DFT results

Q: What does r²SCAN with HSE06 band edges give for interstitial hydrogen (H_{i}) in Zr2Ba3O7 (I4/mmm) (growth conditions giving the lowest defect formation energy)?
A: The formation energy ΔEf with the Fermi level at the center of the bandgap is 0.49 eV.

Q: What does r²SCAN+rVV10 give for ZnIrSr2 (R3m)?
A: The Vzz at the Ir nucleus is 13.9 ×10²¹ V/m², the (Vxx − Vyy)/Vzz at the Ir site is 0.00, the size of the Ir NMR quadrupolar coupling CQ is 274 MHz and the highest zero-field quadrupole resonance frequency of the Ir nuclei is 137 MHz.

Task: estimate the r²SCAN with HSE06 band edges result for lanthanum at the barium position (La_{Ba}) in cubic perovskite ZrBaO3 (growth conditions giving the lowest defect formation energy) (remark: further charges may be stable).
Answer: formation energy ΔEf with the Fermi level at the center of the bandgap -1.39 eV

Task: estimate the r2SCAN meta-GGA result for Ga2Ca3Sr2 (C2/m).
Answer: Vzz at the Sr nucleus 2.93 ×10²¹ V/m², (Vxx − Vyy)/Vzz at the Sr site 0.54, size of the Sr NMR quadrupolar coupling CQ 21.6 MHz, highest zero-field quadrupole resonance frequency of the Sr nuclei 3.52 MHz, Vzz at the Ga nucleus 6.04 ×10²¹ V/m² and (Vxx − Vyy)/Vzz at the Ga site 0.89

Task: estimate the r²SCAN+rVV10 result for InSbSe (Cm).
Answer: In a-axis RMS displacement at 298 K 0.125 Å, In rms displacement from equilibrium along b, ⟨u_b²⟩^(1/2), at 298 K 0.114 Å, u_rms,∥c(In, 298 K) 0.136 Å, Sb a-axis RMS displacement at 298 K 0.119 Å, Sb rms displacement from equilibrium along b, ⟨u_b²⟩^(1/2), at 298 K 0.111 Å and u_rms,∥c(Sb, 298 K) 0.119 Å

Q: What does r2SCAN meta-GGA give for the 197Au Mössbauer parameters of In3Au2Ti3 (P-62m)?
A: The gold quadrupole splitting Δ is -0.12 mm/s, the Vzz at the Au nucleus is -0.98 ×10²¹ V/m² and the (Vxx − Vyy)/Vzz at the Au site is 0.90.

Q: What does r²SCAN with HSE06 band edges give for a strontium-on-hafnium antisite defect (Sr_{Hf}) in Hf3Sr2O8 (C2/m) (4h position, fractional coordinates 0, 0.26, 0.5, optimal growth conditions for forming this defect)?
A: The formation energy ΔEf with the Fermi level at the center of the bandgap is 1.18 eV.

Task: estimate the r2SCAN meta-GGA result for YPt3Al9 (R32).
Answer: interstitial electron count per f.u. 0.56

Q: What does r2SCAN meta-GGA give for the 197Au Mössbauer parameters of ZnAuCuRh (Pmmm)?
A: The gold quadrupole splitting Δ is 2.24 mm/s, the Vzz at the Au nucleus is 20.8 ×10²¹ V/m² and the (Vxx − Vyy)/Vzz at the Au site is 0.29.

Task: estimate the HSE06 + SOC result for WMo2Se2S4 (P3m1).
Answer: intrinsic electrical conductivity in the c direction divided by the relaxation time at 600 K 7.6e-06 ×10¹⁸ per Ω m s and intrinsic electrical conductivity in the c direction divided by the relaxation time at 900 K 0.00045 ×10¹⁸ per Ω m s

Q: What does r²SCAN+rVV10 give for Ca5Bi2As (Pnma)?
A: The formation enthalpy is -1.17 eV/atom.

Task: estimate the r²SCAN + SOC result for Fe2Si (Pnma).
Answer: magnetic anisotropy energy density 0.68 MJ/m³, magnetic anisotropy energy (MAE) 0.073 meV per magnetic atom, magnetic anisotropy field HK 1.1 T, magnetic hardness parameter 0.60 and theoretical maximum energy product 469 kJ/m³

Task: estimate the r2SCAN meta-GGA result for the 197Au Mössbauer parameters of AuMoTi3 (Cmcm).
Answer: gold quadrupole splitting Δ -0.16 mm/s, Vzz at the Au nucleus -1.46 ×10²¹ V/m² and (Vxx − Vyy)/Vzz at the Au site 0.40

Task: estimate the r²SCAN + SOC result for valence-band holes in CuLaSi (P6_3/mmc) (remark: The undoped crystal's own electrons and holes change the coefficient by 10 μV/K or more up to 10²¹ per cm³ at 300 K, up to 10²¹ at 600 K and up to 10²¹ at 900 K, and the second set's often at heavier doping and lower temperature too. Those values, of which some even have their sign reversed, hang on the overlap, and on giving electrons and holes the same relaxation time. r2SCAN can close a real gap. HSE06 gives these bands no gap).
Answer: Seebeck coefficient α for a doping density of 1e+18/cm³ at 600 K -15 μV/K, Seebeck coefficient α for a doping density of 1e+19/cm³ at 600 K -15 μV/K, Seebeck coefficient α for a doping density of 1e+20/cm³ at 600 K -14 μV/K and Seebeck coefficient α for a doping density of 1e+21/cm³ at 600 K -6 μV/K

Task: estimate the r2SCAN meta-GGA result for Zr8Co3Au (C222).
Answer: paramagnetic Curie temperature θp 97 K

Q: What does revTPSS give for body-centered cubic K?
A: The longitudinal acoustic velocity (vL) is 2.43 km/s, the shear wave velocity is 1.22 km/s and the Debye characteristic temperature is 90.2 K.
Measurements on it find a longitudinal speed of sound of 2600 m/s, a transverse speed of sound of 1.12 km/s (cubic, 0 K) and a Debye temperature of 100 K (bcc, 298 K).

Q: What does r²SCAN+rVV10 give for the 197Au Mössbauer parameters of C12H20AuF6N4Sb (P-1)?
A: The gold quadrupole splitting Δ is -6.50 mm/s, the Vzz at the Au nucleus is -60.6 ×10²¹ V/m² and the (Vxx − Vyy)/Vzz at the Au site is 0.26.

Q: What does r²SCAN+rVV10 shifted to the HSE06 gap give for RbCuIrBr6 (C2)?
A: The E_onset (direct absorption, α = 10/μm) is 1.83 eV.

Q: What does r²SCAN with HSE06 band edges give for W on Ta's site in Ba2LaTaO6 (P21/c) (in the growth that favours it most) (remark: further charges may be stable)?
A: The formation energy ΔEf with the Fermi level at the center of the bandgap is -0.83 eV.

Q: What does r²SCAN + SOC give for FeCa3N3 (Cmcm)?
A: The Fe orbital magnetic moment (spin quantization axis along a) is 0.031 μB.

Q: What does r2SCAN meta-GGA give for CuCa3Sr (Pm-3m)?
A: The (Vxx − Vyy)/Vzz at the Ca site is 0.00.

Task: estimate the r²SCAN+rVV10 and r²SCAN result for In4As3P (P-43m).
Answer: electron polaron mass 0.029 m_0

Task: estimate the r²SCAN+rVV10 result for the 189Os Mössbauer parameters of OsCs4H6 (Im-3m).
Answer: signed quadrupole coupling constant (QCC) of Os -12.91 mm/s, Vzz at the Os nucleus -18.1 ×10²¹ V/m² and (Vxx − Vyy)/Vzz at the Os site 0.03

Task: estimate the r²SCAN+rVV10 result for the Y3Al5O12 (110)/Cs2GeF6 (110) interface.
Answer: interface separation energy 0.43 J/m2

Q: What does r2SCAN meta-GGA give for ordered HgGeAs0.5P1.5 (C2)?
A: The As a-axis RMS displacement at 298 K is 0.113 Å, the As rms displacement from equilibrium along b, ⟨u_b²⟩^(1/2), at 298 K is 0.092 Å, the u_rms,∥c(As, 298 K) is 0.099 Å, the P a-axis RMS displacement at 298 K is 0.095 Å, the P rms displacement from equilibrium along b, ⟨u_b²⟩^(1/2), at 298 K is 0.095 Å and the u_rms,∥c(P, 298 K) is 0.093 Å.

Task: estimate the r2SCAN meta-GGA result for Pd6PtGe (Cmmm).
Answer: Vzz at the Pt nucleus 2.68 ×10²¹ V/m² and (Vxx − Vyy)/Vzz at the Pt site 0.01

Q: What does r2SCAN meta-GGA give for RhAg2SrF8 (P2/m)?
A: The stiffness constant D in the magnon dispersion E = Dq² is 321 meV Å² and the exchange stiffness coefficient is 0.75 pJ/m.

Task: estimate the r²SCAN + SOC result for ZnRhFeTa (F-43m).
Answer: orbital moment per Rh atom (M ∥ c) 0.028 μB, Fe orbital magnetic moment (spin quantization axis along a) 0.043 μB and Rh orbital magnetic moment (spin quantization axis along a) 0.013 μB

Task: estimate the r2SCAN meta-GGA result for Al2AuBa2 (C2/c).
Answer: size of the Au NMR quadrupolar coupling CQ 283 MHz and highest zero-field quadrupole resonance frequency of the Au nuclei 159 MHz

Q: What does r²SCAN with HSE06 band edges give for Nb on Mo's site in Ag6Mo10O33 (P-1) (site 2i at 0.18 -0.0 0.68, in equilibrium with the phases into which the crystal would decompose) (remark: further charges may be stable)?
A: The formation energy ΔEf with the Fermi level at the center of the bandgap is 0.93 eV.

Task: estimate the r²SCAN+rVV10 result for Pa2Br8Cl (C2/m).
Answer: m(Pa) 0.50 μB

Q: What does r2SCAN meta-GGA give for IrCo2MgC (P4/mmm)?
A: The Vzz at the Ir nucleus is -22.3 ×10²¹ V/m², the (Vxx − Vyy)/Vzz at the Ir site is 0.00, the size of the Ir NMR quadrupolar coupling CQ is 439 MHz and the highest zero-field quadrupole resonance frequency of the Ir nuclei is 220 MHz.